DFT results

1. Ga5Al3Se5S3 (P3m1), -0.75% uniaxial strain along [1-100]: rev-vdW-DF2 volume per atom 23.7 A^3/atom
2. CaLiGa3 (I-4m2), fixed CaZnGa3 cell: r2SCAN bulk elastic modulus 56 GPa
3. Ti2Pt3Ni3 (Pmmm), under uniaxial strain of -0.5% in the [010] direction: PBEsol (remark: doubtful: the average over energy may be far from the value at the Fermi level itself, and can even change the other way) density of states within about 0.2 eV of the Fermi energy 0.334 states/eV per atom
4. PtPd2Ni6 (C2/m): WC density of states within about 0.2 eV of the Fermi energy 1.598 states/eV per atom, spin polarization near the Fermi level -75.60 %, largest on-site spin moment 0.747 μB